First-principles data

Compound & Symmetry & System & Theory & Plasma frequency of the Drude term [eV] \\
\hline
Ta2N3 & P-4m2 & wavelength: 633, thickness: 10 & PBEsol, from the optical spectrum & 4.00 \\
Ba$_{5}$Nb$_{8}$O$_{18}$ & P4/mmm, no. 123 & - & r2SCAN, from the optical spectrum & 3.47 \\
SeSiTh & I4/mmm, no. 139 & - & r2SCAN+rVV10, from the optical spectrum & 2.96 \\
Ca$_{3}$In$_{4}$Ni$_{4}$ & I-43m, no. 217 & wavelength: 633, thickness: 10 & r2SCAN, from the optical spectrum & 2.75 \\
Ti3Ta2S7 & P3m1 & wavelength: 633, thickness: 10 & r2SCAN+D4, from the optical spectrum & 1.40 \\
Ba$_{4}$Mo$_{5}$O$_{15}$ & P4/m, no. 83 & wavelength: 555, thickness: 200 & PBEsol, from the optical spectrum & 4.56 \\
SSeTa & P3m1, no. 156 & - & r2SCAN, from the optical spectrum & 4.67 \\
monoclinic Bi$_{2}$Rh & - & - & r2SCAN, from the optical spectrum & 2.14 \\
ScSn$_{3}$ & Cmcm, no. 63 & wavelength: 633, thickness: 10 & PBEsol, from the optical spectrum & 4.68 \\
NiOZr$_{3}$ & Cmcm, no. 63 & - & r2SCAN, from the optical spectrum & 3.29 \\
HfRh3 & Pm-3m & - & r2SCAN, from the optical spectrum & 6.14 \\
Cs$_{2}$Cu$_{3}$Se$_{3}$ & Cm, no. 8 & - & r2SCAN+rVV10, from the optical spectrum & 1.69 \\
Al$_{2}$CuNi & P4/mmm, no. 123 & - & r2SCAN, from the optical spectrum & 6.95 \\
W4TcSiB2 & I4/mcm & - & r2SCAN, from the optical spectrum & 4.92 \\
Cl$_{15}$Cu$_{5}$Li$_{18}$ & Amm2, no. 38 & - & r2SCAN, from the optical spectrum & 2.11 \\
Ca$_{3}$GaN & Pm-3m, no. 221 & - & r2SCAN, from the optical spectrum & 3.65 \\
Au$_{5}$Ga$_{4}$Sb$_{3}$ & R-3m, no. 166 & - & r2SCAN+rVV10, from the optical spectrum & 5.70 \\
MgPt$_{2}$Sn$_{2}$Zn & P-4m2, no. 115 & - & r2SCAN+rVV10, from the optical spectrum & 7.29 \\
CsCu12Se12 & Fmmm & - & r2SCAN+rVV10, from the optical spectrum & 3.14 \\
HfSc$_{2}$Se$_{4}$ & Cmmm, no. 65 & wavelength: 633, thickness: 200 & PBEsol, from the optical spectrum & 4.25 \\
Sc4AsS3 & I4/mmm & - & r2SCAN, from the optical spectrum & 5.43 \\
AlAuMg & Pnma, no. 62 & wavelength: 300, thickness: 10 & PBE, from the optical spectrum & 5.75 \\
ordered Ba$_{0.5}$Sr$_{0.5}$Si$_{2}$ & I-4m2, no. 119 & - & r2SCAN, from the optical spectrum & 3.24 \\
AlSiSr & P6$_{3}$/mmc, no. 194 & - & r2SCAN, from the optical spectrum & 3.99 \\